formula; system; functional; remark; binding energy (BE) of one additional H atom [eV]; ΔV_rel(H_i) [Å^3]
chalcopyrite silver indium telluride; H(i) defect; r2SCAN+rVV10; in a cell of 8 atoms; -1.10; -42.9